Simulation summary

[r2SCAN+rVV10] InAl4As5 (P21): V/N = 24 Å3/atom
[Boltzmann equation in r2SCAN+rVV10, with Si's mass set to 72.6] P2Se2SiZn3 (P-4m2), temperature: 300, mass of: Si, mass: 72.6: average lattice thermal conductivity at 300 K (BTE, r2SCAN) with the atomic mass of one element changed = 16.86 W m-1 K-1, lattice thermal conductivity along the most conductive direction at 300 K (BTE, r2SCAN, atomic mass of one element changed) = 19.06 W m-1 K-1, lattice thermal conductivity along the least conductive direction at 300 K (BTE, r2SCAN, one element's atomic mass modified) = 12.48 W m-1 K-1, ratio of κ_ph along the most conductive direction to that along the least conductive at 300 K with one element assigned a different mass (Boltzmann transport, r²SCAN meta-GGA) = 1.53, orientationally averaged lattice thermal conductivity κ_l at 300 K with monoisotopic elements and mass substitution on one species (Peierls–Boltzmann equation, r2SCAN) = 17.79 W m-1 K-1, mean fractional linewidth ⟨Γ/ω⟩ at T = 300 K from the phonon BTE (r2SCAN, one element assigned a different mass) = 0.85 %